DFT results

[r²SCAN+rVV10] clean W(110) surface, reaction Al(iBu)3 → C12H26Al* + H* (by C-H scission; Al(iBu)3 = triisobutylaluminium) at a full inhibitor layer of (dimethylamino)trimethylsilane (bound by SiMe3(NMe2) → SiC5H14N* + ½ H2; 2.0 per nm²), 1.48 nm² cell (remark: the inhibitors move aside, over an unknown barrier): reacting C-H distance at the transition state = 1.49 Å, reacting H-W distance at the transition state = 2.12 Å, reacting C-W distance at the transition state = 2.46 Å
[r²SCAN+rVV10] bare Ru(0001), reaction Ru(tmm)(CO)3 → C7H5O3Ru* + H* (by C-H scission; Ru(tmm)(CO)3 = tricarbonyl(trimethylenemethane)ruthenium) at a full inhibitor layer of acetone (bound by acetone → C3H5O* + ½ H2; 4.4 per nm²), 1.57 nm² cell (remark: an unconfirmed saddle; the inhibitors move aside, over an unknown barrier): reacting C-H distance at the transition state = 1.49 Å, reacting H-Ru distance at the transition state = 1.65 Å, reacting C-Ru distance at the transition state = 2.11 Å